At the HISS level, an As dangling bond (backed by two Ga and one In) near the interface of Al2O3 on In0.5Ga0.5As(110) (1.1 Å into the In0.5Ga0.5As from interface 2, the lower (110) face of In0.5Ga0.5As against Al2O3, total charge -1, reaction: As-H + H in a bond of the channel → bare As + H2) (remark: one path at one site in one model; the bonds that change differ from those named; the reactants have a lower arrangement; not checked against measurements) shows an energy of the initial state relative to the neutral dangling bond alone, H2 in the gas and an electron at the conduction edge of In0.5Ga0.5As of 1.34 eV.